First-principles data

Calculations on InBi2Se4 (space group R-3m) with vdW-DF3-opt1 yield a formation energy of -0.38 eV per atom.
With vdW-DF2, we obtain for Ti4PdCu (space group Cmmm) a formation energy of -0.28 eV per atom.
With GGA-PBEsol, we obtain for YPd5S (space group P4/mmm) a formation energy of -0.62 eV per atom.
Calculations on BaSrSbCl (space group R3m) with HSE yield a formation energy of -1.74 eV per atom.
With HSE, we obtain for Mn4C3O (space group Cmmm) (remark: doubtful: it includes the strain energy of another functional's geometry) a formation energy of -0.01 eV per atom.
With r²SCAN, we obtain for Na5HCl4 (space group I4/mmm) a formation energy of -1.71 eV per atom.
Calculations on FeAl4 (space group I4/m) with PET-OMat-S (machine-learned potential) yield a formation energy of -0.13 eV per atom.
Calculations on Ga4Al3N2As5 (space group R3m) with PET-OMAD-S (machine-learned potential) yield a formation energy of -0.29 eV per atom.
With WC, we obtain for Co4AgIr (space group P4/mmm) (remark: doubtful: it includes the strain energy of another functional's geometry) a formation energy of 0.20 eV per atom.
Calculations on K2Au2TiSe4 (space group C222) with rSCAN yield a formation energy of -0.97 eV per atom.
Calculations on ordered MnGa0.5Al0.5 (space group P4/mmm) with LDA (remark: doubtful: it includes the strain energy of another functional's geometry) yield a formation energy of -0.14 eV per atom.
Calculations on PtAuSe2 (space group P2/m) with MACE-MPA-0 (machine-learned potential) yield a formation energy of -0.17 eV per atom.
Calculations on ordered Mg0.6Cd0.4S (space group R3m) with rev-vdW-DF2 yield a formation energy of -1.17 eV per atom.
With rVV10, we obtain for Sn2H2Cl4 (space group P21/c) a formation energy of -0.62 eV per atom.
With TPSS, we obtain for CsAuS2 (space group Cmcm) a formation energy of -0.59 eV per atom.
Calculations on ZrCo5NiGe6 (space group Cmm2) with r²SCAN yield a formation energy of -0.23 eV per atom.